According to HSE, TaIrCuAl in F-43m has a calculated E_g^dir of 1.69 eV, a calculated energy gap including spin-orbit interaction of 0.73 eV and a calculated smallest direct gap including spin–orbit coupling (SOC) of 1.51 eV.
At the HSE level, NaAgCaBr4 in Imma shows a calculated E_g^dir of 4.32 eV and a calculated energy gap including spin-orbit interaction of 4.25 eV.
At the HSE level, FeZr6Br14 in Cmce shows a calculated E_g^dir of 2.20 eV and a calculated energy gap including spin-orbit interaction of 2.12 eV.
At the HSE level, Nd3S2Br5 in Pnma (remark: 4f levels left out) shows a calculated E_g^dir of 3.93 eV.
According to HSE, MgMn3TiO8 in Cm has a calculated E_g^dir of 2.68 eV.
At the HSE level, NiSc2GeO6 in R3 shows a calculated E_g^dir of 5.41 eV.
At the HSE level, CsK2HgF6 in P21/c shows a calculated E_g^dir of 1.66 eV and a calculated energy gap including spin-orbit interaction of 1.69 eV.
According to HSE, GeTa(PO4)3 in R3c has a calculated E_g^dir of 5.61 eV, a calculated energy gap including spin-orbit interaction of 5.51 eV and a calculated smallest direct gap including spin–orbit coupling (SOC) of 5.51 eV.
At the HSE level, C10H12N4O5S2Zn in C2/c shows a calculated E_g^dir of 4.55 eV and a calculated energy gap including spin-orbit interaction of 4.52 eV.
At the r2SCAN+U level, Cu(HSO4)2 in P21/c shows a calculated E_g^dir of 2.47 eV.
At the r²SCAN level, K3PO3S in R3c shows a calculated E_g^dir of 4.36 eV.
According to HSE, Ag(C6H4N2)2(NO3) in C2 has a calculated E_g^dir of 3.12 eV and a calculated energy gap including spin-orbit interaction of 3.10 eV.
According to HSE, Fr2SnAs2S6 in P-3m1 has a calculated E_g^dir of 1.20 eV, a calculated energy gap including spin-orbit interaction of 1.20 eV and a calculated smallest direct gap including spin–orbit coupling (SOC) of 1.20 eV.
At the HSE level, HgCd3Te4 in P-4m2 shows a calculated E_g^dir of 1.11 eV, a calculated energy gap including spin-orbit interaction of 0.82 eV and a calculated smallest direct gap including spin–orbit coupling (SOC) of 0.82 eV. In experiments on Cd0.75Hg0.25Te (alloy, F-43m), the optical gap is 1.15 eV (film, electrodeposited as x = 0.72, annealed at 300 C with Hg loss, optical absorption) and the optical gap is 1.03 eV (film, electrodeposited, annealed at 300 C, optical absorption).
According to HSE, K3EuSi2O7 in P63/mmc has a calculated E_g^dir of 3.51 eV.
At the HSE level, C14H15N5S in P-1 shows a calculated E_g^dir of 2.30 eV and a calculated energy gap including spin-orbit interaction of 2.20 eV.
According to HSE, TlSnF7 in P21/c has a calculated E_g^dir of 4.19 eV, a calculated energy gap including spin-orbit interaction of 4.17 eV and a calculated smallest direct gap including spin–orbit coupling (SOC) of 4.17 eV.
According to r²SCAN, BaZnSiO4 in Cm has a calculated E_g^dir of 4.53 eV.
According to HSE, Rb4ZnSb2 in R-3m has a calculated E_g^dir of 1.51 eV, a calculated energy gap including spin-orbit interaction of 1.34 eV and a calculated smallest direct gap including spin–orbit coupling (SOC) of 1.34 eV.
At the HSE level, NaCu6InO8 in Pm-3 shows a calculated E_g^dir of 2.78 eV.
At the r²SCAN level, Cu2TiF8 in C2/m shows a calculated E_g^dir of 1.21 eV.
At the HSE level, Mn2HfTiO6 in R3 shows a calculated E_g^dir of 3.67 eV and a calculated energy gap including spin-orbit interaction of 3.57 eV.
According to HSE, Sr2ZnBiP in P21/m has a calculated E_g^dir of 0.84 eV, a calculated energy gap including spin-orbit interaction of 0.65 eV and a calculated smallest direct gap including spin–orbit coupling (SOC) of 0.67 eV.
At the HSE level, YSb3S6 in P21/m shows a calculated E_g^dir of 1.53 eV, a calculated energy gap including spin-orbit interaction of 1.49 eV and a calculated smallest direct gap including spin–orbit coupling (SOC) of 1.50 eV.